Calculated properties

ZrO<sub>2</sub> (polar orthorhombic, No. 29) doped with Ba and Nb on 6.25% and 12.5% of the cation sites respectively, stress-free, one quasi-random Zr26Nb4Ba2O64 cell by r2SCAN → mean static permittivity (at fixed strain) 30.6, static permittivity along the long axis a (at fixed strain) 25.9, static permittivity along b (at fixed strain) 33.9, static permittivity along the polar axis c (at fixed strain) 31.9
perovskite-type CaTiO<sub>3</sub> in which sodium replaces 1 of the calcium atoms and tantalum replaces 1 of the titanium atoms in 8 formula units, one quasi-random cell, stress-free, space group P1, pseudocubic axes a ≤ b ≤ c, single domain at 0 K and fixed strain by r²SCAN+rVV10 with PBEsol's Born charges and ε∞ (remark: this method missed its lab check; the perovskite cell's tilts and polarity may come from its cation order; a very soft mode makes the permittivity uncertain along one axis; the cell is polar, so this may be a frozen ferroelectric's response; its force constants are noisier than usual; r2SCAN+rVV10 overestimates undoped CaTiO3's permittivity) → mean static permittivity 222, static permittivity along a 154, static permittivity along b 432, static permittivity along c 80.6